Simulation summary

LAK on r2SCAN geometries predicts that a Ga atom (neighbours O at 1.86, 1.91, 1.96 and 2.01 Å; H at 1.71 Å; nearest metal Ga at 3.01 Å; 1.71 Å from the defect) at an O vacancy holding one H (charge +1; as H on metal; the missing O was bonded to 2 In and 2 Ga; nearest metals Ga at 1.8 Å, In at 2.1 Å, Ga at 2.3 Å, In at 2.5 Å and In at 3.6 Å) in a-InGaZnO$_4$ (cooling rate 270 K/ps) (remark: such values missed their lab check; a learned potential made the glass) has a quadrupole coupling C_Q of ⁷¹Ga of 14.8 MHz and a field-gradient asymmetry η of 0.76.